- o-ZrO2 (Pca2_1) anion-doped with S on 1.56% of the anion sublattice, Zr32O63S cell at its equilibrium lattice parameters: HSE06 hybrid DFT (remark: not checked against measurements) ⟨ε∞⟩ 4.79
- gas-phase formation of BI2CH3 and CH4 from BI(CH3)2 and HI by protonolysis: ωB97M-V//ωB97X-D3(BJ) Eckart tunneling correction factor for the highest transition state at 100 °C 1.7, Eckart tunneling correction factor for the highest transition state at 200 °C 1.4, Eckart tunneling correction factor for the highest transition state at 300 °C 1.3, Eckart tunneling correction factor for the highest transition state at 400 °C 1.2
- the aqueous cleavage of the Si-N bond of Si(NH2)(OH)2-NH2 (a cluster model of silicon nitride) by acid hydrolysis with H3O⁺, 3 further explicit waters, etchant at 1 mol/L, a second alternative to the lowest path found, associative path: LC-ωPBE-D3(BJ)/SMD//B3LYP-D4 (remark: this method missed its lab check; ωB97M-V's Si-N barriers are far below those from measured etch rates) overall free-energy barrier ΔG‡ (25 °C, largest climb from the reactants or any earlier minimum) 35.9 kJ mol⁻¹
- amorphous oxide of In and Zn in the atomic ratio 1:2, Zn atom (bonded to 4 O at 1.95 to 2.01 Å), quenched structure 6, no defects: LAK on r2SCAN geometries (remark: such values missed their lab check; a learned potential made the glass; the sign means little, as η is near 1) C_Q (e²qQ/h) of ⁶⁷Zn 6.1 MHz
- amorphous CaMgSi2O6, reaction Si-O + HF → Si-F + H-O of one molecule with one Si-O bond, at one 1.65 Å bond picked as typical, with the attacked Si bonded to 4 O, and the leaving O to 2 Si at an angle of 121° to the bond, at the transition state: r2SCAN+rVV10 (remark: a learned potential made the glass; other bonds change too) Bader effective charge of the Si being attacked 3.23 e, Bader charge q(O) of the leaving atom -1.54 e, Bader charge on the F atom of the molecule -0.85 e, net atomic charge of the transferred H from Bader analysis 0.68 e
- α-cristobalite SiO2(101) with 4.9 single silanols per nm², band of the bend of OH bonded to Si (mixed with the Si-O stretch of OH bonded to Si; the lower in wavenumber of 2 such; one mode per cell) at the reacting site before the step O-SiMe3* + AlMe2(OiPr) → O-AlMe(OiPr)* + SiMe4 (earlier: SiMe3(NMe2) binds at O-H and loses NMe2 as HNMe2), 1.6 nm² cell: r2SCAN+rVV10 contribution of the assigned motion to the band 37 %
- Si2Cl6 at the Si-terminated (111) surface of CoSi2 precovered by 1.3 iPr-amd per nm², 1.49 nm² cell, iPr-amd: N,N'-diisopropylacetamidinate: rev-vdW-DF2 net atoms-in-molecules (AIM) charge of the adsorbate -0.02 e, Δφ on adsorption 0.16 eV, maximum harmonic vibrational wavenumber of the adsorbate 592 1/cm
- wurtzite GaN (space group P63mc), Mn on Ga's site next to interstitial H, charge +1, spin 2, about Cs symmetry, nucleus: Ga with 4 N at 1.92 to 1.99 Å, 2.78 Å from the atom with the most spin: HSE06 hybrid DFT (remark: the isotropic part lacks core polarization) ⁶⁹Ga principal hyperfine coupling constant (smallest in magnitude) 11.2 MHz, middle principal value of A(⁶⁹Ga) by magnitude 11.8 MHz, largest-magnitude principal value of the ⁶⁹Ga hyperfine tensor 14.4 MHz